| Compound | Case | Method | Remark | Gallium-71 quadrupolar coupling C_Q [MHz] |
|---|---|---|---|---|
| a-InGaZnO4 cooled at a rate of 3 × 10¹² K/s | Ga atom (bonded to 4 O at 1.83 to 1.86 Å) (the lower in coupling of 2 such), quenched structure 7, no defects | r2SCAN with semicore states | such values missed their lab check; a learned potential made the glass | -16.3 |